{"compound": "wurtzite (B4) ZnO with a bare (10-10) surface", "system": "surface Zn atom (bonded to 3 O, and to Cl of the adsorbate; level with the adsorbate-free surface's top heavy atom; one of 2 alike) beside intact adsorbed HfCl4, 0.75 nm⁻² coverage", "method": "HSE06 ΔSCF on r2SCAN+rVV10 geometries", "remark": "its lab check passed, but had no case like this; its calibration, in a metal, may not carry over", "EB(Zn 2p3/2) (adsorbate-free surface E_vac = 0, calibrated to one experimental line) [eV]": 1026.52}